CoPt₃Ni₃ (Imm2), (010) surface, film 3.6 angstroms in thickness | DFT-PBEsol | density of states N(E) averaged over approximately EF ± 0.2 eV 1.539 states/eV per atom | spin polarization near the Fermi level -57.97 % | maximum local spin moment 2.057 Bohr magnetons